Relaxed structures from a DFT study of Ru substituting for Si at the coincidence interface of tetragonal WSi2(110) with Si-terminated 3C-SiC(111)

They can include metastable forms and reference structures, such as a clean host or a free molecule. Learned potentials proposed many of the starting structures, and made any amorphous part.

A periodic cell (RuSi53W27), relaxed in r2SCAN:
81
Lattice="9.6348 0 0 0 9.6348 0 4.8174 4.8174 11.7056" pbc="T T T"
W 3.21 3.214 0.001
W 6.421 3.214 0.001
W 3.211 6.424 0.001
W 6.421 6.424 0.001
Si 1.589 1.593 1.303
Si 4.815 1.604 1.297
Si 8.042 1.592 1.303
Si 1.6 4.819 1.297
Si 4.815 4.819 1.293
Si 8.03 4.819 1.297
Si 1.588 8.046 1.303
Si 4.815 8.034 1.297
Si 8.041 8.045 1.303
Ru 9.633 9.636 2.457
Si 3.208 3.211 2.612
Si 6.424 3.211 2.612
Si 9.633 3.189 2.616
Si 3.208 6.427 2.612
Si 6.424 6.427 2.612
Si 9.634 6.448 2.616
Si 3.187 9.635 2.616
Si 6.445 9.637 2.616
W 1.623 1.626 3.921
W 4.815 1.617 3.913
W 8.007 1.627 3.922
W 1.614 4.818 3.913
W 4.816 4.819 3.907
W 8.018 4.82 3.913
W 1.624 8.011 3.922
W 4.816 8.021 3.913
W 8.008 8.012 3.921
Si 9.632 9.637 5.123
Si 3.223 3.226 5.205
Si 6.409 3.226 5.205
Si 9.633 3.219 5.197
Si 3.223 6.412 5.205
Si 6.408 6.412 5.205
Si 9.633 6.42 5.197
Si 3.215 9.636 5.197
Si 6.416 9.636 5.197
Si 4.816 4.819 6.523
Si 8.031 4.819 6.521
Si 11.235 4.819 6.521
Si 4.816 8.034 6.521
Si 8.029 8.032 6.516
Si 11.237 8.032 6.516
Si 4.816 11.238 6.521
Si 8.029 11.24 6.516
Si 11.237 11.24 6.516
W 9.633 3.212 7.805
W 6.424 6.427 7.807
W 9.633 6.427 7.805
W 12.842 6.427 7.807
W 6.423 9.636 7.805
W 9.633 9.636 7.795
W 12.842 9.636 7.805
W 6.424 12.845 7.807
W 12.842 12.845 7.807
Si 4.816 4.819 9.082
Si 8.028 4.819 9.095
Si 11.237 4.82 9.095
Si 4.815 8.032 9.095
Si 8.029 8.033 9.095
Si 11.236 8.033 9.095
Si 4.816 11.241 9.095
Si 8.029 11.24 9.095
Si 11.236 11.24 9.095
Si 6.431 6.434 10.413
Si 9.633 6.428 10.416
Si 12.835 6.434 10.413
Si 6.425 9.637 10.416
Si 9.633 9.636 10.416
Si 12.841 9.636 10.416
Si 6.431 12.838 10.413
Si 9.633 12.844 10.416
Si 12.835 12.838 10.413
W 4.816 4.819 11.648
W 8.044 4.819 11.697
W 11.221 4.819 11.697
W 4.815 8.048 11.697
W 4.816 11.225 11.697

A periodic cell (C36RuSi83W24), relaxed in r2SCAN with the first 30 atoms held:
144
Lattice="9.0288 0 0 4.4595 7.8506 0 -0.4558 -0.2653 24.1476" pbc="T T T"
Si -0.055 -0.036 20.827
Si 7.448 2.585 20.827
Si 1.467 2.605 20.884
Si 4.468 2.589 20.877
Si 2.936 5.221 20.877
Si 5.922 5.197 20.877
Si 2.953 -0.04 21.004
Si 5.972 -0.029 20.993
Si 8.93 5.203 21.004
C 8.975 1.719 21.373
C 4.418 4.322 21.438
C 2.96 1.753 21.627
C 5.986 1.76 21.574
C 7.391 4.273 21.568
C 10.493 4.323 21.627
C 5.844 6.931 21.568
C 8.92 6.942 21.581
C 11.993 6.951 21.574
Si 8.912 1.683 23.246
Si 4.374 4.296 23.319
Si 4.36 1.635 23.593
W 6.633 2.965 23.634
Si 11.082 5.598 23.593
W 4.332 6.918 23.634
Si 2.108 0.339 23.692
Si 6.671 0.378 23.738
W 2.113 2.98 23.669
Si 8.842 4.28 23.692
Si 6.616 5.601 23.697
W 8.863 6.909 23.809
Si 1.453 2.597 1.687
Si 5.958 2.609 1.718
Si 3.679 3.892 1.684
Si 8.197 3.871 1.739
Si 3.689 6.507 1.718
Si 5.892 7.83 1.739
W 3.71 1.28 1.797
W 8.226 1.283 1.804
W 5.934 5.205 1.78
W 10.451 5.209 1.797
Si 8.183 6.514 1.804
Si 10.44 7.827 1.803
Si 2.59 0.634 4.012
Si 7.114 0.636 4.016
Si 4.826 1.933 4.015
Si 9.343 1.933 4.016
W 2.566 3.245 4.026
W 7.078 3.246 4.032
Si 4.818 4.555 4.004
Si 9.337 4.555 4.013
Si 7.049 5.853 4.013
Si 11.571 5.857 4.015
W 4.796 7.167 4.032
W 9.311 7.171 4.055
Si 1.454 -0.027 6.282
Si 5.969 -0.03 6.311
W 3.713 1.28 6.289
W 8.221 1.281 6.28
Si 1.448 2.594 6.27
Si 5.963 2.591 6.282
Si 3.68 3.893 6.272
Si 8.201 3.894 6.283
W 5.944 5.211 6.279
W 10.453 5.212 6.289
Si 3.675 6.521 6.282
Si 8.202 6.525 6.293
W 2.56 3.242 8.493
W 7.079 3.231 8.52
Si 4.797 4.543 8.505
Si 7.081 5.873 8.53
W 4.783 7.176 8.52
Si 2.586 0.647 8.561
Si 7.119 0.64 8.59
Si 4.823 1.93 8.597
Si 9.361 1.945 8.555
Si 9.345 4.545 8.561
Si 11.566 5.857 8.596
W 9.331 7.183 8.606
W 5.937 5.208 10.63
Si 1.482 -0.062 10.743
Si 3.67 3.888 10.742
Si 8.184 3.936 10.743
W 3.675 1.312 10.841
W 8.304 1.33 10.832
Si 5.967 2.642 10.843
W 10.462 5.165 10.841
Si 3.721 6.5 10.843
Si 8.158 6.5 10.861
Si 5.978 -0.024 11.004
Ru 1.4 2.566 11.118
Si 5.941 5.209 13.159
Si -0.079 0.03 13.299
Si 3.03 0.046 13.316
Si 4.4 2.508 13.281
Si 7.494 2.532 13.299
Si 2.832 5.202 13.281
Si 9.043 5.227 13.315
Si 5.977 -0.026 13.369
Si 1.445 2.592 13.459
C 4.41 4.318 13.824
C 7.477 4.331 13.853
C 5.937 6.978 13.853
C 5.956 1.721 13.959
C 11.945 6.945 13.959
C 8.944 6.957 13.999
C 2.945 1.72 14.098
C 8.968 1.716 14.075
C 10.457 4.327 14.098
Si 4.426 4.327 15.763
Si 7.464 4.335 15.796
Si 5.934 6.964 15.797
Si 2.957 1.716 15.935
Si 5.955 1.715 15.851
Si 8.967 1.715 15.926
Si 10.459 4.339 15.934
Si 11.94 6.947 15.851
Si 8.939 6.953 15.878
C 5.941 3.473 16.427
C 4.432 6.066 16.427
C 1.453 0.83 16.523
C 4.47 0.835 16.537
C 7.451 0.832 16.499
C 2.957 3.472 16.514
C 8.946 3.469 16.523
C 7.431 6.076 16.473
C 10.44 6.09 16.537
Si 5.943 3.465 18.329
Si 4.426 6.071 18.329
Si 1.455 0.837 18.393
Si 4.463 0.826 18.422
Si 7.454 0.834 18.373
Si 2.953 3.469 18.378
Si 8.953 3.467 18.393
Si 7.435 6.078 18.392
Si 10.43 6.088 18.422
C -0.058 -0.043 18.962
C 1.454 2.597 19.003
C 4.453 2.578 19.002
C 7.44 2.586 18.962
C 2.919 5.214 19.003
C 5.93 5.202 18.987
C 2.945 -0.031 19.075
C 5.975 -0.027 19.084
C 8.934 5.192 19.075

A periodic cell (C36RuSi83W24), relaxed in r2SCAN with the first 30 atoms held:
144
Lattice="9.0288 0 0 4.4595 7.8506 0 -0.4558 -0.2653 24.1476" pbc="T T T"
Si -0.055 -0.036 20.827
Si 7.448 2.585 20.827
Si 1.467 2.605 20.884
Si 4.468 2.589 20.877
Si 2.936 5.221 20.877
Si 5.922 5.197 20.877
Si 2.953 -0.04 21.004
Si 5.972 -0.029 20.993
Si 8.93 5.203 21.004
C 8.975 1.719 21.373
C 4.418 4.322 21.438
C 2.96 1.753 21.627
C 5.986 1.76 21.574
C 7.391 4.273 21.568
C 10.493 4.323 21.627
C 5.844 6.931 21.568
C 8.92 6.942 21.581
C 11.993 6.951 21.574
Si 8.912 1.683 23.246
Si 4.374 4.296 23.319
Si 4.36 1.635 23.593
W 6.633 2.965 23.634
Si 11.082 5.598 23.593
W 4.332 6.918 23.634
Si 2.108 0.339 23.692
Si 6.671 0.378 23.738
W 2.113 2.98 23.669
Si 8.842 4.28 23.692
Si 6.616 5.601 23.697
W 8.863 6.909 23.809
Si 1.446 -0.013 1.74
Si 1.466 2.604 1.691
Si 5.971 2.616 1.721
Si 3.69 3.898 1.681
Si 8.21 3.878 1.74
Si 3.702 6.515 1.721
Si 5.995 -0.016 1.803
W 3.724 1.287 1.798
W 8.241 1.292 1.804
W 5.948 5.212 1.782
W 10.466 5.217 1.798
Si 8.197 6.521 1.805
Si 2.615 0.646 4.014
Si 7.141 0.652 4.022
Si 4.852 1.948 4.014
Si 9.369 1.948 4.025
W 2.591 3.258 4.033
W 7.105 3.258 4.033
Si 4.84 4.567 4.004
Si 9.361 4.569 4.014
Si 7.074 5.867 4.009
Si 11.597 5.87 4.014
W 4.821 7.183 4.033
W 9.339 7.185 4.056
Si 1.494 -0.008 6.287
Si 6.013 -0.006 6.315
W 3.753 1.298 6.29
W 8.265 1.305 6.299
Si 1.488 2.615 6.289
Si 6.002 2.613 6.283
Si 3.712 3.909 6.284
Si 8.239 3.916 6.287
W 5.972 5.226 6.267
W 10.49 5.236 6.29
Si 3.715 6.543 6.283
Si 8.24 6.545 6.285
W 2.619 3.274 8.53
W 7.129 3.279 8.529
Si 4.862 4.58 8.509
Si 7.141 5.906 8.474
W 4.851 7.193 8.529
Si 2.651 0.663 8.558
Si 7.156 0.659 8.63
Si 4.881 1.962 8.573
Si 9.397 1.963 8.615
Si 9.394 4.591 8.558
Si 11.624 5.889 8.573
W 9.36 7.196 8.572
Si 1.536 0.074 10.723
Si 8.33 3.912 10.723
W 6.074 5.285 10.662
W 8.258 1.3 10.807
W 3.778 1.369 10.754
Si 6.019 2.68 10.837
Si 3.736 3.924 10.772
W 10.563 5.223 10.754
Si 3.781 6.523 10.837
Si 5.992 -0.018 11.003
Si 1.518 2.633 11.066
Ru 8.175 6.507 11.281
Si 4.381 2.487 13.238
Si 2.805 5.197 13.238
Si 5.889 5.178 13.211
Si -0.103 0.002 13.287
Si 7.457 2.525 13.287
Si 2.97 -0.107 13.357
Si 5.952 -0.04 13.386
Si 1.41 2.571 13.405
Si 8.88 5.251 13.358
C 4.355 4.285 13.824
C 7.397 4.295 13.93
C 5.866 6.926 13.93
C 2.908 1.654 13.998
C 5.923 1.708 13.962
C 8.946 1.703 14.039
C 10.381 4.327 13.998
C 11.917 6.922 13.962
C 8.934 6.951 14.09
Si 4.391 4.306 15.761
Si 7.414 4.311 15.834
Si 5.888 6.933 15.834
Si 2.927 1.682 15.88
Si 5.926 1.702 15.851
Si 8.944 1.701 15.901
Si 10.415 4.329 15.88
Si 8.914 6.939 15.935
Si 11.913 6.927 15.851
C 5.897 3.453 16.449
C 4.393 6.038 16.449
C 1.426 0.815 16.51
C 4.437 0.83 16.541
C 7.429 0.82 16.489
C 2.91 3.444 16.464
C 8.92 3.453 16.51
C 7.399 6.057 16.504
C 10.42 6.063 16.541
Si 5.92 3.454 18.34
Si 4.405 6.057 18.34
Si 1.439 0.83 18.386
Si 4.442 0.823 18.425
Si 7.44 0.826 18.367
Si 2.927 3.454 18.355
Si 8.939 3.457 18.386
Si 7.416 6.067 18.407
Si 10.417 6.072 18.425
C -0.073 -0.052 18.96
C 1.437 2.587 18.998
C 4.429 2.572 19.003
C 7.426 2.578 18.96
C 2.902 5.196 19.003
C 5.913 5.192 18.996
C 2.929 -0.038 19.077
C 5.96 -0.035 19.077
C 8.921 5.181 19.077

A periodic cell (C36RuSi83W24), relaxed in r2SCAN with the first 30 atoms held:
144
Lattice="9.0288 0 0 4.4595 7.8506 0 -0.4558 -0.2653 24.1476" pbc="T T T"
Si -0.055 -0.036 20.827
Si 7.448 2.585 20.827
Si 1.467 2.605 20.884
Si 4.468 2.589 20.877
Si 2.936 5.221 20.877
Si 5.922 5.197 20.877
Si 2.953 -0.04 21.004
Si 5.972 -0.029 20.993
Si 8.93 5.203 21.004
C 8.975 1.719 21.373
C 4.418 4.322 21.438
C 2.96 1.753 21.627
C 5.986 1.76 21.574
C 7.391 4.273 21.568
C 10.493 4.323 21.627
C 5.844 6.931 21.568
C 8.92 6.942 21.581
C 11.993 6.951 21.574
Si 8.912 1.683 23.246
Si 4.374 4.296 23.319
Si 4.36 1.635 23.593
W 6.633 2.965 23.634
Si 11.082 5.598 23.593
W 4.332 6.918 23.634
Si 2.108 0.339 23.692
Si 6.671 0.378 23.738
W 2.113 2.98 23.669
Si 8.842 4.28 23.692
Si 6.616 5.601 23.697
W 8.863 6.909 23.809
Si 1.453 2.597 1.686
Si 5.957 2.608 1.716
Si 3.677 3.891 1.683
Si 8.196 3.871 1.738
Si 3.687 6.507 1.716
Si 5.891 7.83 1.738
W 3.709 1.28 1.795
W 8.226 1.284 1.802
W 5.93 5.203 1.777
W 10.451 5.208 1.795
Si 8.181 6.512 1.801
Si 10.44 7.828 1.799
Si 2.588 0.634 4.01
Si 7.116 0.639 4.007
Si 4.824 1.933 4.012
Si 9.345 1.936 4.019
W 2.564 3.244 4.027
W 7.077 3.246 4.028
Si 4.813 4.553 4.003
Si 9.335 4.554 4.01
Si 7.042 5.85 4.006
Si 11.569 5.857 4.012
W 4.795 7.167 4.028
W 9.309 7.17 4.046
Si 1.455 -0.027 6.278
Si 5.973 -0.027 6.274
W 3.701 1.288 6.284
W 8.228 1.286 6.274
Si 1.451 2.596 6.297
Si 5.961 2.591 6.279
Si 3.67 3.887 6.281
Si 8.2 3.895 6.278
W 5.927 5.201 6.275
W 10.454 5.199 6.284
Si 3.674 6.521 6.279
Si 8.188 6.518 6.27
W 7.092 3.246 8.512
Si 4.792 4.541 8.525
Si 7.074 5.869 8.511
W 4.801 7.18 8.512
W 9.312 7.173 8.476
Si 2.593 0.635 8.585
Si 7.091 0.624 8.55
Si 4.835 1.917 8.562
Si 9.332 1.928 8.572
W 2.541 3.231 8.61
Si 9.338 4.558 8.585
Si 11.56 5.875 8.562
W 5.943 5.211 10.638
Si 1.464 -0.056 10.808
W 3.762 1.242 10.835
W 8.14 1.234 10.808
Si 5.951 2.65 10.764
Si 8.18 3.918 10.809
W 10.443 5.276 10.834
Si 3.72 6.483 10.765
Si 8.189 6.519 10.75
Si 3.686 3.898 10.852
Ru 6.022 0.002 11.008
Si 1.449 2.595 11.079
Si 5.953 5.216 13.173
Si -0.066 0.026 13.302
Si 5.983 -0.022 13.332
Si 3.031 0.058 13.309
Si 4.404 2.527 13.299
Si 7.496 2.546 13.302
Si 2.85 5.196 13.298
Si 9.054 5.222 13.308
Si 1.457 2.599 13.467
C 4.427 4.328 13.856
C 7.486 4.337 13.871
C 5.946 6.983 13.871
C 5.959 1.732 13.967
C 8.982 1.724 14.049
C 11.955 6.942 13.967
C 8.944 6.957 13.995
C 2.946 1.731 14.093
C 10.467 4.322 14.093
Si 4.438 4.334 15.782
Si 7.468 4.34 15.807
Si 5.94 6.965 15.807
Si 2.96 1.723 15.934
Si 5.959 1.725 15.854
Si 8.977 1.721 15.915
Si 10.467 4.338 15.934
Si 11.949 6.945 15.854
Si 8.938 6.953 15.872
C 5.949 3.477 16.441
C 4.44 6.071 16.441
C 1.457 0.836 16.522
C 4.473 0.837 16.533
C 7.46 0.838 16.49
C 2.964 3.476 16.519
C 8.953 3.47 16.522
C 7.436 6.079 16.484
C 10.444 6.091 16.533
Si 5.947 3.467 18.336
Si 4.43 6.074 18.336
Si 1.457 0.84 18.393
Si 4.466 0.828 18.42
Si 7.459 0.837 18.369
Si 2.956 3.471 18.381
Si 8.957 3.468 18.393
Si 7.439 6.08 18.396
Si 10.432 6.089 18.42
C -0.056 -0.04 18.963
C 1.457 2.599 19.005
C 4.456 2.578 19.004
C 7.444 2.586 18.963
C 2.921 5.216 19.004
C 5.933 5.204 18.993
C 2.948 -0.028 19.075
C 5.979 -0.025 19.08
C 8.938 5.193 19.075

A periodic cell (C36RuSi83W24), relaxed in r2SCAN with the first 30 atoms held:
144
Lattice="9.0288 0 0 4.4595 7.8506 0 -0.4558 -0.2653 24.1476" pbc="T T T"
Si -0.055 -0.036 20.827
Si 7.448 2.585 20.827
Si 1.467 2.605 20.884
Si 4.468 2.589 20.877
Si 2.936 5.221 20.877
Si 5.922 5.197 20.877
Si 2.953 -0.04 21.004
Si 5.972 -0.029 20.993
Si 8.93 5.203 21.004
C 8.975 1.719 21.373
C 4.418 4.322 21.438
C 2.96 1.753 21.627
C 5.986 1.76 21.574
C 7.391 4.273 21.568
C 10.493 4.323 21.627
C 5.844 6.931 21.568
C 8.92 6.942 21.581
C 11.993 6.951 21.574
Si 8.912 1.683 23.246
Si 4.374 4.296 23.319
Si 4.36 1.635 23.593
W 6.633 2.965 23.634
Si 11.082 5.598 23.593
W 4.332 6.918 23.634
Si 2.108 0.339 23.692
Si 6.671 0.378 23.738
W 2.113 2.98 23.669
Si 8.842 4.28 23.692
Si 6.616 5.601 23.697
W 8.863 6.909 23.809
Si 5.952 2.605 1.721
Si 10.476 2.594 1.69
Si 3.671 3.887 1.687
Si 8.191 3.868 1.742
Si 3.682 6.504 1.72
Si 5.887 7.827 1.741
W 3.704 1.276 1.799
W 8.22 1.28 1.808
W 5.927 5.2 1.781
W 10.445 5.206 1.799
Si 8.178 6.51 1.805
Si 10.435 7.824 1.806
Si 2.579 0.627 4.015
Si 7.105 0.632 4.02
Si 4.815 1.928 4.019
Si 9.334 1.928 4.032
W 2.554 3.237 4.034
W 7.067 3.238 4.033
Si 4.803 4.547 4.008
Si 9.325 4.549 4.015
Si 7.036 5.846 4.013
Si 11.561 5.85 4.019
W 4.783 7.161 4.033
W 9.301 7.164 4.059
Si 1.439 -0.037 6.285
Si 5.957 -0.037 6.303
W 3.684 1.284 6.293
W 8.208 1.273 6.295
Si 1.433 2.585 6.302
Si 5.945 2.585 6.288
Si 3.658 3.88 6.296
Si 8.185 3.885 6.286
W 5.923 5.198 6.271
W 10.443 5.185 6.293
Si 3.661 6.509 6.288
Si 8.182 6.514 6.293
W 7.066 3.226 8.517
Si 4.768 4.526 8.511
Si 7.045 5.851 8.523
W 4.773 7.167 8.517
W 9.29 7.158 8.534
Si 2.57 0.616 8.574
Si 7.082 0.618 8.62
Si 4.803 1.912 8.57
Si 9.334 1.929 8.623
W 2.557 3.24 8.611
Si 9.311 4.547 8.574
Si 11.541 5.848 8.57
Si 5.924 2.563 10.748
W 5.88 5.174 10.653
Si 3.633 6.501 10.748
Si 1.432 -0.071 10.788
W 3.68 1.235 10.768
W 8.198 1.268 10.807
Si 8.152 3.896 10.788
W 10.397 5.206 10.768
Si 8.148 6.494 10.805
Si 5.937 -0.049 11.001
Si 1.454 2.597 11.07
Ru 3.685 3.896 11.271
Si 5.991 5.238 13.205
Si -0.063 0.048 13.263
Si 5.987 -0.019 13.346
Si 3.055 0.066 13.28
Si 7.517 2.537 13.263
Si 4.415 2.609 13.329
Si 2.927 5.167 13.33
Si 9.072 5.24 13.28
Si 1.456 2.598 13.438
C 5.965 1.743 13.93
C 7.516 4.338 13.852
C 11.969 6.942 13.93
C 5.962 7.008 13.853
C 4.498 4.369 13.964
C 8.958 6.965 13.983
C 2.965 1.745 14.064
C 8.986 1.726 14.058
C 10.488 4.332 14.064
Si 5.969 1.729 15.836
Si 4.464 4.349 15.841
Si 7.485 4.343 15.797
Si 5.951 6.979 15.797
Si 11.958 6.951 15.836
Si 2.972 1.729 15.916
Si 8.983 1.724 15.907
Si 10.478 4.346 15.916
Si 8.95 6.96 15.86
C 1.469 0.846 16.514
C 4.482 0.844 16.52
C 7.464 0.84 16.48
C 2.974 3.481 16.517
C 5.973 3.475 16.451
C 8.968 3.475 16.514
C 4.449 6.093 16.451
C 7.445 6.084 16.471
C 10.454 6.096 16.521
Si 5.96 3.466 18.341
Si 4.436 6.086 18.341
Si 1.465 0.845 18.387
Si 4.471 0.832 18.413
Si 7.462 0.839 18.363
Si 2.96 3.473 18.381
Si 8.965 3.471 18.387
Si 7.444 6.083 18.389
Si 10.438 6.092 18.413
C -0.05 -0.031 18.963
C 1.462 2.602 19.004
C 4.462 2.581 19.002
C 7.455 2.587 18.963
C 2.926 5.22 19.003
C 5.939 5.207 18.991
C 2.953 -0.026 19.071
C 5.982 -0.023 19.077
C 8.943 5.196 19.071

A periodic cell (C36RuSi83W24), relaxed in r2SCAN with the first 30 atoms held:
144
Lattice="9.0288 0 0 4.4595 7.8506 0 -0.4558 -0.2653 24.1476" pbc="T T T"
Si -0.055 -0.036 20.827
Si 7.448 2.585 20.827
Si 1.467 2.605 20.884
Si 4.468 2.589 20.877
Si 2.936 5.221 20.877
Si 5.922 5.197 20.877
Si 2.953 -0.04 21.004
Si 5.972 -0.029 20.993
Si 8.93 5.203 21.004
C 8.975 1.719 21.373
C 4.418 4.322 21.438
C 2.96 1.753 21.627
C 5.986 1.76 21.574
C 7.391 4.273 21.568
C 10.493 4.323 21.627
C 5.844 6.931 21.568
C 8.92 6.942 21.581
C 11.993 6.951 21.574
Si 8.912 1.683 23.246
Si 4.374 4.296 23.319
Si 4.36 1.635 23.593
W 6.633 2.965 23.634
Si 11.082 5.598 23.593
W 4.332 6.918 23.634
Si 2.108 0.339 23.692
Si 6.671 0.378 23.738
W 2.113 2.98 23.669
Si 8.842 4.28 23.692
Si 6.616 5.601 23.697
W 8.863 6.909 23.809
Si 1.429 -0.008 1.742
Si 5.954 2.62 1.721
Si 10.478 2.608 1.691
Si 3.674 3.902 1.688
Si 8.192 3.883 1.743
Si 3.685 6.519 1.722
Si 5.977 -0.011 1.806
W 3.707 1.291 1.798
W 8.222 1.296 1.805
W 5.93 5.216 1.783
W 10.448 5.22 1.799
Si 8.179 6.526 1.807
Si 2.583 0.657 4.019
Si 7.108 0.66 4.019
Si 4.818 1.955 4.023
Si 9.338 1.957 4.027
W 2.559 3.267 4.031
W 7.072 3.266 4.036
Si 4.809 4.577 4.01
Si 9.329 4.578 4.02
Si 7.04 5.876 4.016
Si 11.564 5.879 4.021
W 4.789 7.191 4.035
W 9.304 7.193 4.056
Si 1.446 0.01 6.291
Si 5.962 0.007 6.299
W 3.698 1.321 6.297
W 8.214 1.314 6.291
Si 1.438 2.626 6.3
Si 5.952 2.627 6.29
Si 3.667 3.924 6.284
Si 8.188 3.929 6.289
W 5.923 5.241 6.276
W 10.441 5.238 6.292
Si 3.664 6.551 6.294
Si 8.185 6.56 6.303
W 7.058 3.289 8.524
Si 4.788 4.59 8.526
Si 7.056 5.925 8.53
W 4.792 7.213 8.515
Si 2.547 0.67 8.611
Si 7.094 0.686 8.597
Si 4.811 1.972 8.584
Si 9.335 1.976 8.596
W 2.538 3.292 8.562
Si 9.318 4.599 8.577
Si 11.556 5.91 8.576
W 9.319 7.221 8.554
W 5.929 5.266 10.657
W 3.665 1.342 10.819
W 8.199 1.36 10.751
Si 5.941 2.697 10.828
Si 3.668 3.956 10.796
Si 8.158 3.964 10.795
W 10.439 5.246 10.838
Si 8.146 6.545 10.75
Si 3.716 6.588 10.762
Si 5.953 0.04 11.006
Si 1.394 2.671 10.976
Ru 1.45 0.101 11.181
Si 5.955 5.161 13.211
Si 0.031 -0.036 13.31
Si 2.924 -0.029 13.34
Si 5.981 -0.029 13.347
Si 4.414 2.494 13.258
Si 7.497 2.517 13.261
Si 2.835 5.191 13.26
Si 9.06 5.206 13.281
Si 1.461 2.589 13.454
C 4.405 4.288 13.832
C 5.964 1.713 13.949
C 7.501 4.298 13.863
C 11.967 6.938 13.926
C 2.944 1.689 14.047
C 8.992 1.691 14.009
C 5.939 6.868 14.018
C 8.928 6.944 13.957
C 10.469 4.311 14.086
Si 5.961 1.707 15.836
Si 4.428 4.309 15.772
Si 7.476 4.316 15.802
Si 11.951 6.932 15.831
Si 2.96 1.699 15.911
Si 8.981 1.701 15.891
Si 10.468 4.322 15.924
Si 5.938 6.91 15.876
Si 8.935 6.937 15.854
C 5.948 3.46 16.428
C 1.459 0.812 16.516
C 4.473 0.821 16.516
C 7.463 0.823 16.475
C 2.959 3.449 16.508
C 8.959 3.446 16.514
C 4.418 6.04 16.459
C 7.453 6.048 16.506
C 10.444 6.079 16.514
Si 5.947 3.457 18.33
Si 4.42 6.058 18.344
Si 1.458 0.83 18.39
Si 4.465 0.818 18.411
Si 7.46 0.827 18.359
Si 2.954 3.456 18.375
Si 8.959 3.454 18.388
Si 7.447 6.064 18.405
Si 10.432 6.08 18.41
C -0.057 -0.05 18.961
C 1.457 2.587 19.004
C 4.456 2.569 19
C 7.444 2.577 18.959
C 2.914 5.201 19.005
C 5.932 5.194 18.992
C 2.949 -0.038 19.073
C 5.979 -0.033 19.073
C 8.944 5.179 19.078

A periodic cell (C36RuSi83W24), relaxed in r2SCAN with the first 30 atoms held:
144
Lattice="9.0288 0 0 4.4595 7.8506 0 -0.4558 -0.2653 24.1476" pbc="T T T"
Si -0.055 -0.036 20.827
Si 7.448 2.585 20.827
Si 1.467 2.605 20.884
Si 4.468 2.589 20.877
Si 2.936 5.221 20.877
Si 5.922 5.197 20.877
Si 2.953 -0.04 21.004
Si 5.972 -0.029 20.993
Si 8.93 5.203 21.004
C 8.975 1.719 21.373
C 4.418 4.322 21.438
C 2.96 1.753 21.627
C 5.986 1.76 21.574
C 7.391 4.273 21.568
C 10.493 4.323 21.627
C 5.844 6.931 21.568
C 8.92 6.942 21.581
C 11.993 6.951 21.574
Si 8.912 1.683 23.246
Si 4.374 4.296 23.319
Si 4.36 1.635 23.593
W 6.633 2.965 23.634
Si 11.082 5.598 23.593
W 4.332 6.918 23.634
Si 2.108 0.339 23.692
Si 6.671 0.378 23.738
W 2.113 2.98 23.669
Si 8.842 4.28 23.692
Si 6.616 5.601 23.697
W 8.863 6.909 23.809
Si 1.423 -0.014 1.742
Si 5.948 2.615 1.721
Si 10.472 2.603 1.69
Si 3.668 3.897 1.688
Si 8.186 3.877 1.743
Si 3.679 6.514 1.721
Si 5.972 -0.017 1.806
W 3.7 1.286 1.799
W 8.215 1.289 1.807
W 5.923 5.21 1.782
W 10.442 5.214 1.799
Si 8.173 6.519 1.807
Si 2.571 0.645 4.019
Si 7.095 0.649 4.02
Si 4.806 1.945 4.021
Si 9.325 1.945 4.027
W 2.546 3.256 4.03
W 7.06 3.255 4.037
Si 4.795 4.566 4.009
Si 9.318 4.567 4.02
Si 7.027 5.864 4.015
Si 11.551 5.869 4.021
W 4.775 7.179 4.036
W 9.292 7.182 4.057
Si 1.43 -0.011 6.293
Si 5.946 -0.01 6.312
W 3.681 1.305 6.29
W 8.2 1.298 6.293
Si 1.421 2.612 6.287
Si 5.932 2.611 6.289
Si 3.645 3.912 6.292
Si 8.17 3.912 6.29
W 5.908 5.227 6.275
W 10.423 5.225 6.294
Si 3.643 6.538 6.293
Si 8.168 6.54 6.292
W 7.046 3.27 8.522
Si 4.756 4.572 8.515
Si 7.041 5.888 8.53
W 4.75 7.181 8.525
Si 7.07 0.65 8.608
Si 2.551 0.658 8.571
Si 4.793 1.955 8.591
Si 9.301 1.966 8.591
W 2.513 3.249 8.552
Si 9.304 4.58 8.573
Si 11.546 5.908 8.613
W 9.277 7.209 8.552
W 5.892 5.241 10.644
Si 1.398 -0.014 10.742
Si 3.662 3.938 10.741
W 3.68 1.303 10.833
W 8.172 1.321 10.754
Si 5.931 2.669 10.827
Si 8.15 3.953 10.788
W 10.416 5.27 10.802
Si 8.131 6.536 10.816
Si 5.916 0.043 10.978
Si 1.391 2.647 11.045
Ru 3.615 6.588 11.226
Si 5.985 5.195 13.187
Si -0.053 -0.092 13.316
Si 3.029 0.044 13.292
Si 4.418 2.526 13.273
Si 7.501 2.538 13.255
Si 9.058 5.232 13.273
Si 2.973 5.251 13.333
Si 5.987 -0.026 13.398
Si 1.468 2.596 13.402
C 4.476 4.308 13.891
C 7.519 4.318 13.854
C 5.979 6.947 13.906
C 5.974 1.728 13.951
C 8.992 1.678 13.967
C 10.514 4.344 14.01
C 8.949 6.952 13.985
C 2.951 1.729 14.064
C 11.935 6.96 14.065
Si 5.975 1.716 15.848
Si 4.464 4.322 15.795
Si 7.49 4.329 15.793
Si 5.961 6.948 15.818
Si 2.968 1.718 15.911
Si 8.988 1.699 15.867
Si 10.492 4.342 15.887
Si 8.952 6.947 15.87
Si 11.95 6.947 15.911
C 5.974 3.467 16.442
C 1.468 0.828 16.506
C 4.481 0.834 16.52
C 7.475 0.845 16.501
C 2.975 3.47 16.503
C 8.982 3.455 16.477
C 4.453 6.062 16.456
C 7.455 6.063 16.486
C 10.446 6.077 16.542
Si 5.96 3.462 18.336
Si 4.44 6.069 18.344
Si 1.464 0.837 18.383
Si 4.472 0.826 18.413
Si 7.469 0.841 18.374
Si 2.962 3.468 18.372
Si 8.972 3.46 18.372
Si 7.449 6.073 18.397
Si 10.435 6.08 18.424
C -0.048 -0.042 18.963
C 1.465 2.594 18.999
C 4.463 2.576 18.999
C 7.459 2.588 18.961
C 2.927 5.211 19.004
C 5.942 5.199 18.994
C 2.954 -0.032 19.069
C 5.985 -0.027 19.076
C 8.944 5.182 19.074
